First-principles data

r²SCAN+rVV10 predicts that SrSe3 (space group P-421m, #113) has a Se 4p PDOS per atom integrated over occupied states of 4.5 and a centroid of the occupied Se 4p PDOS (E_VBM = 0) of -2.56 eV.